Mg2Te3O8 (space group C2/c) was studied in r2SCAN meta-GGA, where its cell volume per atom equals 15 Å³/atom.
The (111) surface plane of CrB-type MnB was studied in r2SCAN meta-GGA, where its electron work function equals 4.8 eV.
Pt5Ga2Al (space group Pbam) was studied in r2SCAN meta-GGA, where its ρ equals 16.05 g/cc, its E_coh per atom equals 5.42 eV/atom and its density of states at the Fermi level equals 0.273 per eV per atom.
MgPdTe (space group F-43m) was studied in r2SCAN meta-GGA, where its relative total energy ΔE of the ZrBeSi-type polymorph equals 281 meV/atom.
The (210) surface plane of SC16 GaAs was studied in r2SCAN meta-GGA, where its E_surf equals 0.7 J m⁻². In experiments on GaAs (F-43m), the surface energy is 0.87 J/m² ((110) face, fracture energy, fracture experiments).
Within r2SCAN meta-GGA, the (114) surface plane of Fe13Ge2 (space group C2/m) is found to have an E_surf of 2.2 J m⁻².
MnCoCuGe2 (space group Pmma) was studied in r2SCAN meta-GGA, where its incompressibility equals 135 GPa.
Within derived from the RPA on formation and cohesion (on r²SCAN's orbitals), FeZn (space group P4/mmm) is found to have an energy of formation of the compound per atom of zinc at the RPA level of -0.14 eV.
Within r2SCAN meta-GGA, Ca3Ir2Ge3 (space group Cmcm) is found to have a net magnetic moment μ of 0.0 μ_B/atom.
InGaO3 II was studied in r2SCAN meta-GGA, where its shear modulus G equals 83.1 GPa and its Young's modulus equals 219 GPa.
Within G0W0 from r²SCAN, Lu2Sn2O7 (space group Fd-3m) (gap: G0W0, wavelength: 589, thickness: 500) is found to have a calculated G0W0 band gap used for the scissor correction of the spectrum of 5.00 eV.
Within r2SCAN meta-GGA, Hf2TiN3 (space group P63mc) is found to have a shear modulus G of 172.4 GPa and a Young's modulus of 428 GPa.
Within HSE06+D3, AgCuCdSiS4 (space group I-4) is found to have a B (HSE06) of 77 GPa, a shear modulus (HSE06) of 23 GPa, an elastic modulus E at the HSE06 level of 63 GPa, an average sound velocity of 2.529 km s⁻¹ and a lowest shear modulus over all planes and directions of 14.8 GPa.
Ba2NiUO6 (space group Fm-3m) was studied in r²SCAN+U, where its cell volume per atom equals 15 Å³/atom.
Mg3SeS2 (space group Cc) was studied in r2SCAN meta-GGA, where its shear modulus G equals 20 GPa and its Young's modulus equals 54 GPa.
The (20-3) surface plane of GeI2Cl2 (space group C2/c) was studied in r²SCAN+rVV10, where its E_surf equals 0.1 J m⁻².